Compound & System & Method & Remark & Indium-115 quadrupolar coupling C_Q [MHz] \\
\hline
amorphous InGaZnO4 of low density (4.75 g/cm³) & In atom (bonded to 5 O at 2.04 to 2.24 Å), defect-free, quenched sample 8 & HSE06 on r²SCAN geometries & such values missed their lab check, which had only other elements; a learned potential made the glass & -106 \\